Simulation summary

[r2SCAN+rVV10] Mg-doped antipolar orthorhombic Pbca HfO2 with 3.12% Mg on the cation sites and 1.56% charge-compensating O vacancies on the O sites, clamped to the polar phase's (001) plane at +3% biaxial strain, in its own lowest orientation, one quasi-random Hf31MgO63 cell: volume per cation site = 33.89 Å³, mean in-plane stress (positive if tensile) = 10.7 GPa
[r2SCAN+rVV10] nonpolar orthorhombic Pbcn polymorph of ZrO2 at cation fractions of 6.25% Sc and 6.25% Ta, stress-free, one quasi-random Zr28Sc2Ta2O64 cell: volume per cation site = 36.45 Å³
[r2SCAN+rVV10] Sc-doped polar orthorhombic ZrO2 (Pca2₁) with Sc on 6.25% of cation sites and charge-compensating vacancies on 1.56% of O sites, (111) film at -3% biaxial strain, one quasi-random Zr30Sc2O63 cell, lowest unconstrained path found for polarization reversal in 32 formula units: volume per cation site (at the transition state) = 33.04 Å³, calculated band gap (at the transition state) = 4.11 eV
[r2SCAN+rVV10] In-doped polar orthorhombic ZrO2 (Pca2₁) with In on 6.25% of cation sites and charge-compensating vacancies on 1.56% of O sites, (111) film at +2% biaxial strain, one quasi-random Zr30In2O63 cell: volume per cation site = 34.80 Å³, mean polar displacement of the anions from their fluorite sites = 0.243 Å, mean in-plane stress (positive if tensile) = 5.8 GPa
[r2SCAN+rVV10] polar orthorhombic (Pca21) ZrO2 with Al on 6.25% of the cation sites, Gd on 6.25% of the cation sites and compensating vacancies on 3.12% of the O sites, stress-free, one quasi-random Zr28Al2Gd2O62 cell (remark: a more distorted form of the stress-free polar phase is lower): volume per cation site = 34.15 Å³, mean polar displacement of the anions from their fluorite sites = 0.233 Å
[r2SCAN+rVV10] antipolar Pbca phase of ZrO2 with 6.25% Ce substitution on the cation sublattice, clamped to the polar phase's (111) plane at +3% biaxial strain, in its own lowest orientation, one quasi-random Zr30Ce2O64 cell: volume per cation site = 35.34 Å³, mean in-plane stress (positive if tensile) = 10.2 GPa
[r2SCAN+rVV10] (Mg, Ta)-codoped w-AlN with Mg on 25% and Ta on 12.5% of cation sites, stress-free, one quasi-random Al30Mg12Ta6N48 cell, lowest unconstrained path found for polarization reversal in 48 formula units: volume per cation site (at the transition state) = 21.61 Å³, c/a ratio (at the transition state) = 1.330, calculated band gap (at the transition state) = 1.58 eV
[r2SCAN+rVV10] rock-salt ZnO co-doped with 16.7 at.% Na and 16.7 at.% Al (cation basis), stress-free, one quasi-random Zn32Na8Al8O48 cell: volume per cation site = 19.13 Å³
[r2SCAN+rVV10] tetragonal (P42/nmc) Hf0.5Zr0.5O2 with Mg on 3.12% of the cation sites and compensating vacancies on 1.56% of the O sites, clamped to the polar phase's (111) plane at 0% biaxial strain, in its own lowest orientation, one quasi-random Zr16Hf15MgO63 cell: volume per cation site = 33.20 Å³, mean in-plane stress (positive if tensile) = 0.1 GPa
[r2SCAN+rVV10] In-doped wurtzite GaN with In on 25% of cation sites, stress-free, one quasi-random Ga36In12N48 cell: volume per cation site = 24.49 Å³, c/a ratio = 1.623, mean internal parameter u = 0.3777
[r2SCAN+rVV10] scandium-doped AlN, hexagonal BN-like polymorph with planarity enforced, 33.3% cation-site doping, clamped to the wurtzite phase's (0001) plane at -3% biaxial strain, one quasi-random Al32Sc16N48 cell: volume per cation site = 20.15 Å³, c/a ratio = 1.470, mean in-plane stress (positive if tensile) = -47.5 GPa
[r2SCAN+rVV10] tetragonal (P42/nmc) Hf0.5Zr0.5O2 doped with 3.12 at.% C (cation basis), stress-free, one quasi-random Zr16Hf15CO64 cell (remark: the tetragonal cell is distorted, and is tetragonal only on average): volume per cation site = 33.54 Å³